First-principles data

NiCo₃(110) surface (space group P4/mmm, No. 123), 3.4 Å film by PBEsol → density of states within about 0.2 eV of the Fermi energy 1.251 states/eV per atom, spin polarisation near the Fermi level -66.19 %, maximum site-projected spin moment 1.809 Bohr magnetons
Al₃AgLa(100) surface (space group I4mm, No. 107), 13.1 Å film by r2SCAN+SOC (remark: doubtful) → density of states within about 0.2 eV of the Fermi energy 0.407 states/eV per atom
NiCo₂Ir(110) surface (space group Pmmm, No. 47), 6.3 Å film by revPBE (remark: not the ground state) → density of states within about 0.2 eV of the Fermi energy 1.405 states/eV per atom, spin polarisation near the Fermi level -31.00 %, maximum site-projected spin moment 1.867 Bohr magnetons
Nb₂C, (100)-oriented slab, about 11 Å thick, with W for the outermost Nb by PBEsol → density of states within about 0.2 eV of the Fermi energy 0.603 states/eV per atom
PrSbTe (space group P4/nmm), (100) surface, 4.3 Å film by PBEsol → density of states within about 0.2 eV of the Fermi energy 2.211 states/eV per atom, spin polarisation near the Fermi level 94.22 %, maximum site-projected spin moment 1.987 Bohr magnetons
Al3In (space group I4/mmm), (100) surface, 8.4 Å film by PBEsol → density of states within about 0.2 eV of the Fermi energy 0.451 states/eV per atom
WP(112̄0) surface (space group P6̄m2, No. 187), 11.2 Å film by revPBE → density of states within about 0.2 eV of the Fermi energy 0.537 states/eV per atom
PtMo, (001)-oriented slab, about 10 Å thick ({10-10} on the underlying hexagonal axes), with Ir for the outermost Pt by LDA → density of states within about 0.2 eV of the Fermi energy 0.819 states/eV per atom
L12 MnNi3 (space group Pm-3m), (111) surface, 8.1 Å film by PBE → density of states within about 0.2 eV of the Fermi energy 1.138 states/eV per atom, spin polarisation near the Fermi level -15.37 %, maximum site-projected spin moment 3.531 Bohr magnetons
PtCo, (110)-oriented slab, about 11 Å thick by PBEsol → density of states within about 0.2 eV of the Fermi energy 1.280 states/eV per atom, maximum site-projected spin moment 1.994 Bohr magnetons
RuWO₄(100) surface (space group Cmmm, No. 65), 10.2 Å film by PBE → density of states within about 0.2 eV of the Fermi energy 0.646 states/eV per atom
SnCu₂Ag, (100)-oriented slab, about 9 Å thick (on the ordered crystal's own axes), with Ta for the outermost Sn by r²SCAN → density of states within about 0.2 eV of the Fermi energy 0.590 states/eV per atom